Simulation summary

| Compound | Space group | System | Theory | Remark | Result |
|---|---|---|---|---|---|
| baddeleyite (zirconium dioxide) | - | (Al_Zr–H_i) defect complex, charge +1, spin 1/2, about C1 symmetry, nucleus: O with 1 Al at 1.98 Å and 3 Zr at 2.22 to 2.70 Å, 2.47 Å from the atom with the most spin | PBEsol on HSE06 geometries | a lower, rearranged state exists | ¹⁷O Fermi contact term -14.3 MHz; ¹⁷O dipolar hyperfine coupling T (A∥ = a_iso + 2T) -23.7 MHz; spin-up minus spin-down electron count in the atom's Voronoi cell 0.156 electrons |
| acac adlayer on the Al-terminated (10-11) surface of Ni2Al3 | - | 1.21 nm² cell, acac: acetylacetonate | RPBE//rev-vdW-DF2 | not checked against measurements | Ē_f per adsorbate (θ = 0.8 nm⁻², zero of energy: CH4(g), H2O(g), H2(g)) 4.36 eV; Ē_f per adsorbate (θ = 1.7 nm⁻², zero of energy: CH4(g), H2O(g), H2(g)) 4.45 eV; Ē_f per adsorbate (θ = 2.5 nm⁻², zero of energy: CH4(g), H2O(g), H2(g)) 4.62 eV; Ē_f per adsorbate (θ = 3.3 nm⁻², zero of energy: CH4(g), H2O(g), H2(g)) 5.05 eV |
| transfer of one chlorine atom from SiCl4* to the surface, leaving SiCl3*, on Ni/Si-terminated NiSi(111) at an initial coverage of 7.8 Ni* per nm² | - | slab area 1.16 × 10⁻¹⁴ cm² per cell | r2SCAN+rVV10//rev-vdW-DF2 | the same calculation in rev-vdW-DF2 missed its lab check on clean surfaces' barriers; DFT didn't follow the whole path | energy barrier for the surface reaction from the adsorbed initial state 0.11 eV; ETS − E(gas-phase reactant) -1.01 eV |
| otherwise clean Si(111)-2×2 with adatoms | - | band of the Si-Cl stretch of Cl bonded to Si (mixed with the motion of the slab's own bonds; one mode per cell) at the reacting site before the step Cl* + H* → HCl(g) (at an adatom and the nearest rest atom (Si-Cl and Ge-H)), computational cell 1.5 nm² in area | r2SCAN+rVV10 | - | average length of the bonds undergoing the stretching vibration 2.071 Å; Cartesian interatomic force constant along the bond 13.7 eV/Å² |
| product complex of the gas-phase protolysis Ti(N(CH3)2)2Cl2 + HCOOH → Ti(N(CH3)2)(HCOO)Cl2 + HN(CH3)2 | - | singlet spin state | ωB97X-D3(BJ) | - | length of the Ti–N bond that is cleaved in the reaction 2.36 Å; Mayer bond order of the reaction's scissile Ti–N bond 0.33; length of the H–O bond that is cleaved in the reaction 2.60 Å; Mayer bond order of the reaction's scissile H–O bond 0.00; Ti–O separation for the bond created by the reaction 2.12 Å; MBO(Ti–O) for the bond formed during the reaction 1.09 |
| H2* → 2 H* on acac-precovered Rh(211) (2.2 acac/nm²) | - | 1.78 nm² cell, acac: acetylacetonate | rev-vdW-DF2 | not checked against measurements; it may split as it lands | reaction energy with each species adsorbed separately -0.64 eV |
| gaseous OCH3 | - | name: methoxy radical | binary-encounter-Bethe (BEB) theory on G0W0 levels//ωB97X-D3(BJ) | not checked against measurements | electron energy at the ionization cross section maximum 86 eV |
| rhenium | P63/mmc | freestanding 0.67-nm-thick (0001)-oriented thin film, thickness of 3 atomic planes | DFT-r2SCAN | not checked against measurements | energy per atom relative to the bulk crystal at 0 K 0.830 eV per atom; (E − E_bulk)/A at 0 K (A the nominal surface area) 3.03 J m-2 |
| amorphous In-Zn oxide (In:Zn = 2:1) | - | O atom (bonded to 1 In and 3 Zn; 3.31 Å from the defect) at an O vacancy (charge +2; the missing O was bonded to 2 In and 1 Zn; nearest metals Zn at 1.5 Å, In at 2.1 Å, Zn at 2.7 Å, In at 2.9 Å and Zn at 3.1 Å) | DFT-r2SCAN | such values missed their lab check; a learned potential made the glass | C_Q(¹⁷O) 2.15 MHz; asymmetry parameter η of the electric field gradient tensor 0.33 |
| diffusion of the Ti self-interstitial in bulk rock-salt TiN | - | - | RPBE | not checked against measurements | migration energy (Em) 0.15 eV |
| Mn_Si at the coincidence interface of B20 CoSi(001) with O-terminated α-quartz SiO2(0001) | - | substitutional on Si (0.3 Å from the interface plane, one solute per 1.54 nm²), 8:7 commensurate cells, misorientation 0°, SiO2 strains 2.9% and 1.8% | DFT-r2SCAN | not checked against measurements; an idealized interface, with no sites tried inside the SiO2; the partner has distorted; r2SCAN probably overstates its magnetism; the host has moments that may be an artifact; the interface was relaxed in a higher electronic state | energy of the segregated solute minus that of the solute on a substitutional site in bulk CoSi -1.38 eV |
| orthorhombic Hf0.5Zr0.5O2(100)/amorphous SiO2 stack | - | O vacancy with added H (charge +3; 1.4 Å into the amorphous SiO2 from the interface; nearest its centre are H at 0.0 Å, O at 1.0 Å and O at 1.7 Å) in a stack | PBEsol on HSE06 geometries | atoms' shifts narrowly missed their lab check; one small model of the interface; the alloy is an ordered stand-in; includes a wider rearrangement of the stack; atoms move off their sites; the passivant doesn't stay bonded at the defect | O 1s ΔBE due to the defect (initial state, single atom, r = 1.0 Å from the defect centre) 2.66 eV; O 1s ΔBE due to the defect (initial state, single atom, r = 1.7 Å from the defect centre) 1.18 eV; Si 2p ΔBE due to the defect (initial state, single atom, r = 2.4 Å from the defect centre) 1.17 eV; O 1s ΔBE due to the defect (initial state, single atom, r = 2.7 Å from the defect centre) 0.81 eV; defect-induced Si 2p core-level binding energy shift (initial-state approximation, single atom at 2.7 Å from the defect centre, lower-valued of 2 groups there) 0.70 eV; initial-state Si 2p BE shift due to the defect for the atom with the higher of 2 distinct values 2.7 Å from its center 0.91 eV |
| Ga2O3 with an amorphous structure | - | Ga atom (bonded to 4 O; 3.33 Å from the defect) at an O vacancy holding one H (charge -1; as H on metal; the missing O was bonded to 3 Ga; nearest metals Ga at 1.6 Å, Ga at 1.9 Å, Ga at 2.1 Å, Ga at 3.2 Å and Ga at 3.4 Å) | DFT-r2SCAN | not checked against measurements; a learned potential made the glass; metals trap two of the electrons; without the cell's charged background, about 0.2 eV higher per unit of positive charge; with the core hole its sign may differ | initial-state ΔBE(Ga 1s) vs. the Ga mean in the defect-free film -0.05 eV; change in the atom's initial-state Ga 1s binding energy on introducing the defect 0.09 eV |
| PtSSe (Se-Pt-S from the bottom) on PtSe2 bilayer with the top layer displaced halfway from the AbC AbC toward the AbC BcA stacking | - | atomic planes listed from the bottom, A/B/C for anions, layers strained to share one in-plane unit cell | DFT (LDA) | not checked against measurements | relative energy with respect to AbC AbC stacking 74.83 meV per unit cell; perpendicular distance between facing atomic planes of neighbouring layers 2.950 Å; potential step (top vacuum minus bottom vacuum) -656.1 mV |
| amorphous In-Ga-Zn-O (In:Ga:Zn = 3:2:1) | - | O atom (bonded to 2 In and 2 Ga; 3.59 Å from the defect) at an O vacancy (charge 0; the missing O was bonded to 1 In and 2 Ga; nearest metals In at 1.7 Å, Ga at 1.8 Å, Ga at 2.6 Å, Ga at 3.1 Å and In at 3.8 Å) | DFT-r2SCAN | not checked against measurements; a learned potential made the glass; with the core hole its sign may differ | initial-state ΔBE(O 1s) vs. the O mean in the defect-free film 0.45 eV; change in the atom's initial-state O 1s binding energy on introducing the defect -0.02 eV |
| bare GaAs (110) substrate | - | surface Ga atom (bonded to 3 As, and to N of the adsorbate; 0.4 Å below the adsorbate-free surface's top heavy atom) beside intact adsorbed HNMe2, areal coverage of 0.74 per square nanometer | PBEsol ΔSCF on r2SCAN+rVV10 geometries | its lab check passed, but had no case like this | Ga 2p3/2 BE shift from the substrate signal 0.05 eV |
| C-for-Si substitution in the near-interface region of the Al2O3/4H-SiC(0001) stack | - | 3.4 Å into the 4H-SiC from interface 1, the Si face, (0001), of 4H-SiC against Al2O3, at a site bonded to 4 C, Fermi level at the VBM of 4H-SiC, against graphite and Si | DFT-r2SCAN | one site in one model; not checked against measurements | defect formation energy in charge state +1 4.49 eV; defect formation energy in charge state 0 3.99 eV; defect formation energy in charge state -1 7.02 eV; defect formation energy in charge state -2 9.80 eV |
| perovskite SrZrO3 with 1 Mg for Zr and 2 Nb for Zr in 8 formula units | - | lowest arrangement found, stress-free, space group P-1, pseudocubic axes a ≤ b ≤ c | PBEsol on r2SCAN+rVV10 geometries | this method missed its lab check | clamped-ion permittivity ε∞,a 4.75; ε∞ along b 4.72; ε∞ (E ∥ c) 4.74 |
| reaction Ni(acac)2* → Ni(acac)* + acac* on Al/Ni-terminated NiAl(110) precovered with 4.9 C2H5 per nm² | - | 1.64 nm² cell, acac: acetylacetonate | harmonic transition-state theory on optB88-vdW//rev-vdW-DF2 | the same calculation in rev-vdW-DF2 missed its lab check on clean surfaces' barriers; the layer rearranges into a higher form than its reference, and a lower one may exist; getting through the layer probably has a higher barrier; DFT didn't follow the whole path; may be too fast, as any rise to the separated fragments isn't counted | log10 of the forward rate constant in s⁻¹ at 200 °C 9.3; log10 of the forward rate constant in s⁻¹ at 300 °C 9.7; log10 of the forward rate constant in s⁻¹ at 400 °C 10.1; log10(reaction probability per collision from the gas) at 300 °C, site blocking by the layer ignored -0.1 |
| Cu monomer on Zn(0001) | - | - | r2SCAN+rVV10 | - | d(ad–Zn), shortest, most stable site 2.39 Å; height above the topmost atom of the clean surface at the most stable adsorption site 1.92 Å; atoms-in-molecules (AIM) charge at the lowest-energy site -0.16 e; magnitude of the Hirshfeld atomic spin population N↑ − N↓ of the adatom at the minimum-energy site 0.00 Bohr magnetons; hcp versus fcc hollow energy difference, hcp minus fcc 0.014 eV |
| zinc-blende ZnS(110) with a monolayer of H2S (one per top-layer Zn) that is one-third dissociated to SH and H | - | Hf atom (in Cl4Hf; bonded to 4 Cl, and to 2 S of the surface) of reacted HfCl4 (turned into Cl4H2HfS (with H2S from the slab, on S and Zn)), areal coverage of 0.82 per square nanometer | r2SCAN+rVV10 | the surface is metastable, as it has a lower form; other products may be lower | minimum Hf–Cl bond length 2.34 Å; longest Hf-Cl bond distance 2.54 Å; shortest adsorbate–surface Hf–S distance 2.71 Å; longest Hf–S bond length to the surface 2.73 Å; vertical position with respect to the top non-H surface atom prior to adsorption 1.8 Å |
| hydroxylated monoclinic HfO2(-111), with 2.3 terminal OH and 2.3 bridging OH per nm² | - | band of the O-H stretch of hydrogen-bonded OH bonded to two Hf (one mode per cell) at the reacting site after the step O-H* + HfCp2Cl2 → O-Hf(C5H5)2Cl* + HCl, 1.3 nm² cell | DFT-PBEsol | such values missed their lab check in r2SCAN+rVV10; the product may have lower forms | harmonic vibrational wavenumber ν̃ 3177 1/cm |
| AlN(0001) with θ(F) = 3/4 ML, 1 ML being one per top Al | - | recoil ejection of AlF from the surface, 13.7 eV recoil along the outward surface normal applied to AlF as a unit, bridging ligands included, 3 Al-N and 1 F-Al surface bonds, Al 1.81 Å beneath the topmost atom, 1.00 nm² supercell, T = 0 K, single MD trajectory, fragment taken as the kicked atoms with any ligands carried along, less any that detached | r2SCAN molecular dynamics | - | rise of the departing fragment at 7.24 fs 0.54 Å; rise of the departing fragment at 15.16 fs 1.06 Å; rise of the departing fragment at 24.25 fs 1.55 Å; rise of the departing fragment at 36.52 fs 2.04 Å; rise of the departing fragment at 54.69 fs 2.52 Å; rise of the departing fragment at 77.36 fs 3.01 Å |
| HCl dissociation (HCl* → Cl* + H*) on PtSi(011) (b < a < c), Si terminated, at a F precoverage of 10.1 per nm² | - | slab area 1.58 × 10⁻¹⁴ cm² per cell | harmonic transition-state theory on rev-vdW-DF2 | this method missed its lab check on clean surfaces' barriers; the layer has a lower arrangement that the search missed; the barrier may be far too high, as the path may not begin at the reactant's lowest pose; the surface itself rearranges; counts from the reactant's rearranged layer; the top may be too high, as its layer is in a higher form than the reactant's; may include a further rebuilding of the surface; the saddle is mainly another motion than the bond's breaking | log10(reaction probability per collision from the gas) at 300 °C, site blocking by the layer ignored -6.4 |